First-principles data

gaseous TeMe, name: methyltellurium by ωB97M-V//ωB97X-D3(BJ) => Te 5p component of the MO hosting the attached electron after geometry relaxation of the anion 97 %, rms radius of the added electron's orbital at the anion equilibrium geometry 1.8 Å
MoP (P-6m2, no. 187), freestanding 1.12-nm-thick (10-10)-oriented thin film, [0001] transport at 300 K, asymmetrically terminated film of 8 atomic planes, P-terminated top side decorated with ordered H adatoms at an areal density of 9.7 nm⁻², using atomic-sphere projection weights by r2SCAN => G$_{layer}$/G$_{total}$ (ballistic, layer 6 from the top, Mo) 14.6 %, G$_{layer}$/G$_{total}$ (ballistic, layer 7 from the top, P) 1.9 %, G$_{layer}$/G$_{total}$ (ballistic, layer 8 from the top, Mo) 28.2 %
Ir(111) with one fcc-bound O atom per four top-layer Ir atoms (2×2 periodicity), Ta atom (bonded to 5 Cl, and to O of the surface) of intact adsorbed TaCl5, surface coverage 0.98 nm⁻² by r²SCAN+rVV10 (remark: at best metastable, as a reacted form is lower; a bond of the surface opens) => length of the shortest tantalum–chlorine bond 2.27 Å, largest bond length d(Ta–Cl) 2.66 Å, adsorbate–substrate bond distance d(Ta–O) 1.82 Å, height above the topmost non-hydrogen atom of the adsorbate-free surface 2.4 Å
aqueous reaction with reactants HF and SiH$_2$F(GeH$_3$) and products SiH$_2$F$_2$ and GeH$_4$, un-ionized molecules at 1 M in pure water, without explicit solvation by LC-ωPBE-D3(BJ)/SMD//B3LYP-D4 (remark: checked against only a few measurements; the continuum hydrates HF too weakly) => Δ$_r$G(25 °C) -120.7 kJ mol⁻¹
amorphous In$_3$GaZn$_2$O$_8$ with an amorphous Al$_2$O$_3$ overlayer, O atom (bonded to 1 H at 1.01 Å, 1 Zn at 2.02 Å and 2 In at 2.12 to 2.41 Å; bonded to the added H; 6.6 Å into the amorphous In3GaZn2O8 from the interface) at Sn on In's site with added H (charge +2; 7.1 Å into the amorphous In3GaZn2O8 from the interface) in a stack by r²SCAN ΔSCF on HSE06 geometries (remark: atoms' shifts narrowly missed their lab check; one small model of the interface) => oxygen 1s binding energy minus its average over the interior of the amorphous In$_3$GaZn$_2$O$_8$ lacking the defect 1.94 eV
breakdown of CHCHC already adsorbed on rhodium (211) into CHC* and CH* by optB88-vdW//rev-vdW-DF2 (remark: not checked against measurements) => energy of reaction with all species adsorbed separately -0.24 eV
tetragonal BaO$_3$Ti (P4mm, no. 99), Ti-site Fe by DD-RSH-CAM (remark: the perfect host is probably unstable at 0 K; less sure for a partly filled d or f shell; a charge may not be stable; this method missed its lab check) => (+2/+1) CTL above the VBM 0.67 eV, (+2/+1) CTL below the CBM 3.67 eV, (+1/0) CTL above the VBM 0.83 eV, (+1/0) CTL below the CBM 3.52 eV, (0/-1) CTL above the VBM 1.00 eV, (0/-1) CTL below the CBM 3.34 eV
niobium atom replacing zirconium in a free-standing 1T-ZrS$_2$ monolayer by HSE06 (remark: such values missed their lab check) => (+1/0) CTL above the VBM 1.19 eV, (+1/0) CTL below the CBM 0.87 eV, position of the +1/0 defect transition level relative to E$_{vac}$ -5.92 eV, (0/-1) CTL above the VBM 1.77 eV, (0/-1) CTL below the CBM 0.28 eV, position of the 0/-1 defect transition level relative to E$_{vac}$ -5.34 eV
tetragonal (P42/nmc) ZrO2 with Al on 3.12% of the cation sites and Ta on 3.12% of the cation sites, stress-free, one quasi-random Zr30AlTaO64 cell by HSE06 (remark: not checked against measurements) => shortest lattice parameter of the pseudocubic cell 5.068 Å, intermediate pseudo-cubic cell parameter 5.069 Å, longest pseudocubic axis 5.230 Å
clean TiN(100) surface, reaction Ru(tmm)(CO)3 → Ru(tmm)(CO)2* + CO* (Ru(tmm)(CO)3 = tricarbonyl(trimethylenemethane)ruthenium) at a full inhibitor layer of benzenethiol (bound by PhSH → C6H5S* + ½ H2; 2.8 per nm²), less one molecule per cell,, lateral cell area: 1.78 nm² by rev-vdW-DF2//r²SCAN+rVV10 (remark: not checked against measurements; a spectator ligand has slipped on or left its metal; an unconfirmed saddle; its electronic state is in doubt) => E$_{TS}$ − E$_{IS}$, with the adsorbed state as initial state (IS) 1.45 eV
Ge in place of one Rh atom 0.8 Å below the Si-terminated MnP-type RhSi(011) surface, axes b < a < c, Ge relaxes off the site by BEEF-vdW on rescaled rev-vdW-DF2 geometries (remark: the same calculation in rev-vdW-DF2 missed its lab check on pure metals; metastable, as the impurity lies lower away from the site; reference state: a whole plane shifted sideways, so it may depend on the slab's size; reference state: metastable, as a structure with a displaced host atom lies lower) => seg. energy (ref. like site at depth 3.3 Å, negative favors this site) -0.96 eV
Si(111), with one F on each top Si atom, surface F atom (bonded to Si; level with the surface's top heavy atom; one of 9 alike) by r²SCAN on r²SCAN+rVV10 geometries (remark: an idealized termination) => Bader charge on F in the ground state -0.84 e, F Bader charge (core-hole state, incl. hole charge) -0.04 e
a single Mo adatom on Mo(110) with W in a quarter of its top layer by PBEsol (remark: not checked against measurements; the added element's arrangement is assumed) => lowest hopping diffusion barrier 0.670 eV
gas-phase reaction In(NMe2)2 → In(NMe2) + NMe2 by CCSD(T)//PBE0-D3(BJ) (remark: not checked against measurements; the program warned about an electronic state) => bond dissociation enthalpy (BDE) at 298 K 58.1 kJ mol⁻¹
SiOCH model surface of methylated a-SiO$_2$ (2.8 Si-CH$_3$/nm², 1.4 OH/nm²), PCl3 adsorbed, lateral cell area: 1.45 nm² by transition-state theory on HSE06-D3(BJ)//r²SCAN+rVV10 (remark: not checked against measurements; one patch of a glass that a learned potential made; the slab may have a lower form) => Arrhenius activation energy for molecular desorption (250 °C) 0.54 eV, 150 °C rate constant for desorption as the intact molecule, as log10(k/s⁻¹) 9.6, 250 °C rate constant for desorption as the intact molecule, as log10(k/s⁻¹) 10.9, 350 °C rate constant for desorption as the intact molecule, as log10(k/s⁻¹) 11.7, 450 °C rate constant for desorption as the intact molecule, as log10(k/s⁻¹) 12.3
Hf$_2$Si$_2$O$_5$N$_2$ (amorphous), reaction Si-O + HF → Si-F + H-O of one molecule with one Si-O bond, at one 1.59 Å bond picked as typical, with the attacked Si bonded to 2 O and 2 N, and the leaving O to 1 Si and 1 Hf at an angle of 171° to the bond, with the molecule beside it, before it reacts by r²SCAN+rVV10 (remark: a learned potential made the glass; other bonds change too) => Si–O distance (attacked atom to leaving atom) 1.59 Å, internuclear distance r between the attacked silicon and the fluorine of the attacking molecule 4.87 Å, internuclear distance r from the transferred H to the F of the attacking molecule 0.96 Å, leaving O–transferred H separation 4.21 Å
NiAl (Pm-3m), Ir on Al's site by PBEsol + defect scattering theory (remark: not checked against measurements) => dρ_0/dc (c → 0) 10.0 μΩ cm per at.%
NiSi (Pnma, no. 62), Y impurity, rich conditions defined by equilibrium with the elemental solids or by vacancy formation energies falling to zero, other intermetallic or compound phases disregarded by RPBE on r²SCAN geometries (remark: the same calculation in r2SCAN missed its lab check; this route is in doubt) => Ni-rich equilibrium activation enthalpy of diffusion via V_Ni, with its most stable site as the zero of energy 5.43 eV, equilibrium activation energy Q for diffusion via Ni vacancies in the Si-rich limit, measured from its lowest-energy site 2.65 eV
substitutional F at the O site in amorphous HfO$_2$ between two Pt(111) electrodes, 2.7 Å from the outermost atomic plane of the electrode at interface 1, coordinated by 2 Hf and 1 Pt, 9.9×10¹³ cm⁻² by r2SCAN (remark: one site in one model; only its sign was checked against measurements) => electron barrier shift (positive for an increase in effective work function) -0.01 eV
otherwise H-covered Si(001)-2×1, reaction SiCl4(g) → SiCl3* + Cl* (dissociative adsorption) at the two atoms of one dimer (bare Ge and bare Ge), 2.36 nm² cell by RPBE//r²SCAN+rVV10 (remark: not checked against measurements) => adsorption energy before reaction (negative if bound) 0.28 eV, reaction energy from separated reactants to product -0.80 eV
RuAl (Pm-3m), free-standing 0.58 nm diameter [100] nanowire, 6 atoms per repeat, as Al3Ru3, 300 K, current along the wire by RPBE on rescaled r²SCAN geometries (remark: not checked against measurements) => ballistic conductance 4.85 G₀, area-normalized ballistic conductance 1.37 ×10¹⁵ S/m², per-area ballistic conductance ratio (G/A)/(G/A)_bulk 1.11, fraction of bulk conductivity at the same constant scattering time 0.858, majority-spin ballistic conductance fraction G$_{maj}$/(G$_{maj}$ + G$_{min}$) 36 %
amorphous InGaZnO4, O atom (bonded to 1 In, 1 Ga and 1 Zn; 3.54 Å from the defect) at an O vacancy holding two H (charge +2; as one H on metal and a hydroxyl; the missing O was bonded to 2 Ga and 1 Zn; nearest metals Ga at 2.0 Å, Zn at 2.1 Å, Ga at 2.5 Å, Ga at 3.1 Å and In at 3.4 Å) by HSE06 on r²SCAN geometries (remark: such values missed their lab check; a learned potential made the glass) => electric quadrupole coupling constant C_Q of the O-17 nucleus 5.64 MHz
an isolated pair of neutral Sr and Tl atoms, lowest electronic state found, relative to the separate atoms by scalar-relativistic PBE0 (remark: not checked against measurements) => interaction energy at a separation of 0.35 Å 10431.5 eV, interaction energy at a separation of 0.4 Å 7197.4 eV, interaction energy at a separation of 0.45 Å 5054.5 eV, interaction energy at a separation of 0.5 Å 3601.8 eV, interaction energy at a separation of 0.6 Å 1967.7 eV, interaction energy at a separation of 0.7 Å 1157.8 eV
Zr-substituted perovskite SrTiO$_3$ (4 Zr on Ti sites per 8 formula units), one quasi-random realization, no residual stress by LDA (remark: not checked against measurements) => E − 0.5 E(perovskite SrTiO$_3$) − 0.5 E(perovskite SrZrO$_3$) 99.7 meV per formula unit
gas-phase reaction Hf(NMe2)4 → HfH(NMe2)3 + MeN=CH2 by CCSD(T)//PBE0-D3(BJ) (remark: not checked against measurements; the saddle lies below the separated products) => enthalpy of activation at 298 K (one step) 173.1 kJ mol⁻¹
gas-phase reaction C2H6 → C2H5 + H by rev-vdW-DF2//PBE0-D3(BJ) (remark: not checked against measurements) => enthalpy of reaction at 298 K 418.2 kJ mol⁻¹
neutral aqueous hydrolysis of the Si–N linkage in a Si(OSiH$_3$)$_2$(NH$_2$)-NHSiH$_3$ cluster representing silicon oxynitride, in neat water with 3 additional explicit waters, associative route by PBE0-D3(BJ)/SMD//B3LYP-D4 (remark: this method missed its lab check; ωB97M-V's Si-N barriers are far below those from measured etch rates) => largest free energy barrier at 25 °C measured from the reactants or any preceding minimum 77.4 kJ mol⁻¹, log10 of the pseudo-first-order Eyring rate constant per bond in s⁻¹ at 25 °C in pure water -0.8
Hf$_{0.5}$Zr$_{0.5}$O$_2$ in the monoclinic P21/c structure, Sn content 6.25% of cation sites, uncompensated oxygen-vacancy content 3.12% of oxygen sites, σ = 0, single SQS configuration, Hf$_{15}$Zr$_{15}$Sn$_2$O$_{62}$ by LDA (remark: not checked against measurements) => mean static k value at fixed strain 20.3, one third of the trace of the optical dielectric tensor 5.39, minimum principal value of the static relative permittivity tensor at fixed strain 16.7, intermediate principal clamped static permittivity ε^S 21.1, maximum principal static dielectric constant, strain-clamped 23.2
α-N$_4$Si$_3$, interstitial Cr, Δμ$_i$ = 0 for all elements, relative to the elemental phases by HSE06 (remark: a lower state may be missing; a hybrid suits this metal reservoir poorly; not checked against measurements) => ΔH$_f$ (E$_F$ = E$_{VBM}$ + E$_g$/2) 2.25 eV, thermodynamically stable charge state at E$_F$ = E$_{VBM}$ + E$_g$/2 1 e, ΔE$_f$(q = +2) with the Fermi energy at the VBM -2.84 eV, ΔE$_f$(q = +1) with the Fermi energy at the VBM -0.82 eV, ΔE$_f$(q = -3) with the Fermi energy at the VBM 19.67 eV
amorphous In-Zn oxide (In:Zn = 1:1), O vacancy holding one H (charge 0; as H on metal; the missing O was bonded to 2 In and 2 Zn; nearest metals In at 2.0 Å, Zn at 2.1 Å, In at 2.2 Å, Zn at 2.3 Å and Zn at 3.0 Å) by r2SCAN (remark: not checked against measurements; a learned potential made the glass; it may ionize in a larger cell; this form is never the stable one in HSE06) => overall ESR hyperfine broadening from In, Ga and H nuclei (standard deviation σ) 197.1 mT, residual In, Ga and H hyperfine-induced ESR width without the dominant nucleus (SD of the full spectrum about its centre) 19.0 mT, spin-density participation ratio normalised to a cell of about 160 atoms 0.069
interstitial H near the interface of amorphous Al2O3 on amorphous InGa3Zn2O8, 4.1 Å into the amorphous Al2O3 from interface 2, bonded to 1 O at charge +1, bonded to 2 Al at charge -1, Fermi level at the VBM of amorphous InGa3Zn2O8, against H2 molecules by HSE06 (remark: one site in one model; not checked against measurements) => defect formation energy E$_f$ for q = +1 -2.92 eV
the aqueous cleavage of the Si-Si bond of Si(SiH3)F2-SiH3 (a cluster model of silicon) by HF2⁻, 3 further explicit waters, etchant at 1 mol/L, associative path by ωB97M-V/SMD//B3LYP-D4 (remark: this method missed its lab check) => largest free energy barrier at 25 °C measured from the reactants or any preceding minimum 56.3 kJ mol⁻¹, log10 of the per-bond transition state theory rate in s⁻¹ at 25 °C in 1 M etchant 2.9, log10 k$_{Eyring}$ (second order, per bond, k in L mol⁻¹ s⁻¹, dilute limit, 25 °C) 3.4